1. reaction CuCl* → Cu* + Cl* on Al/Cu-terminated η2-CuAl(001) (axes b < c < a): rev-vdW-DF2 (remark: this method missed its lab check) forward activation barrier from the adsorbed reactant 0.43 eV, transition-state energy referenced to the vapor-phase reactant -3.09 eV